Task: estimate the hybrid DFT (HSE06) result for HfNbZnC (P-3m1).
Answer: density of states N(E) averaged over approximately EF ± 0.2 eV 0.407 states/eV per atom

Q: What does hybrid DFT (HSE06) give for orthorhombic WNi2 (Immm) (ε_biax = +1% in the (001) plane)?
A: The density of states N(E) averaged over approximately EF ± 0.2 eV is 0.406 states/eV per atom, the average Fermi velocity is 6.183 10⁵ m/s, the energy relative to the unstrained structure is 3.944 meV atom⁻¹ and the mean in-plane stress (negative in compression) is 5.258 GPa.

Q: What does DFT (PBEsol) give for tetragonal ZrIn2Ga (I4/mmm) (under an applied pressure of 0.5 GPa)?
A: The density of states N(E) averaged over approximately EF ± 0.2 eV is 0.297 states/eV per atom and the average Fermi velocity is 7.272 10⁵ m/s.

Task: estimate the DFT (LDA) result for Al4NAsSb2 (R3m).
Answer: density of states N(E) averaged over approximately EF ± 0.2 eV 0.114 states/eV per atom